NaB2NbO6 [No. 148] by r²SCAN+D3(BJ)-ATM (remark: doubtful) -> hole mass (harmonic mean over directions) 1.903 m_e
Pb3SnSTe3 [No. 160], -1% uniaxial strain along [0001] by DFT-PBEsol -> calculated smallest direct gap 0.326 eV
NbVC [No. 129] by DFT-r2SCAN (remark: doubtful) -> resistivity from phonons at 300 K (along c) 17.92 μΩ cm
Au [Fm-3m], +3% uniaxial strain along [001], other dimensions held by OFR2 -> density of states within about 0.2 eV of the Fermi level 0.287 states/eV per atom, mean Fermi velocity 13.48 10⁵ m/s, Drude plasma energy (mean over directions) 8.857 eV, Drude plasma energy (in the basal plane) 8.853 eV, Drude plasma energy (along c) 8.864 eV, resistivity times mean free path, ρλ (mean over directions) 8.557 10⁻¹⁶ Ω m² [experiment: unstrained Au (Fm-3m): plasma energy 8.9 eV (Drude fit with constant interband permittivity), plasma energy 8.7 eV, plasma energy 9.03 eV]